{"formula": "beta-Ga2O3", "sg": "C2/m", "case": "vacancy on the O sublattice, O site with CN = 4, charge q = 0, directional average", "xc": "PBEsol (partly with r2SCAN force constants) + T-matrix and Boltzmann transport", "remark": "the same calculation in r2SCAN missed its lab check; a lower structure may have been missed; this charge state may not be the stable one", "lattice thermal conductivity at 300 K (1e17 defects/cm³) [W/(m K)]": 17.0, "lattice thermal conductivity at 300 K (1e18 defects/cm³) [W/(m K)]": 16.9, "lattice thermal conductivity at 300 K (1e19 defects/cm³) [W/(m K)]": 16.5, "lattice thermal conductivity at 300 K (1e20 defects/cm³) [W/(m K)]": 13.9, "lattice thermal conductivity at 300 K (1e21 defects/cm³) [W/(m K)]": 7.99}